When O interstitial near the amorphous HfO2/amorphous In2O3 interface (5.0 Å into the amorphous In2O3 from interface 2, bonded to 2 In + 1 O at charge +2, bonded to 3 In at charge -2) is calculated with TASK (remark: one site in one model; a metastable level in HSE06; the glass itself may hold the carrier; includes a wider rearrangement of the stack; not converged with the cell's size; the same calculation in HSE06 missed its lab check), the Et − Ev (-1/-2), a-In2O3 is 1.12 eV.